Calculated properties

cubic boron arsenide, substitutional Mo on the B site (MoB), neutral charge state with 1 unpaired electron | DFT (r2SCAN) (remark: rough, as its electronic state depends on the k-points) | d_Mo–As (4 nearest As): 2.35 Å | Mo–As bond-stretching stiffness for each of the 4 As atoms closest to Mo: 16.1 eV/Å²